DD-PBE0 on HSE06 geometries run on diamond cubic elemental silicon (space group Fd-3m), In–vacancy pair, charge -1, spin 1, about D3d symmetry, nucleus: Si with 4 Si at 2.35 to 2.36 Å, 3.91 Å from the atom with the most spin, mean of 12 alike finished: integrated spin magnetization in the atom's Voronoi volume = 0.019 electrons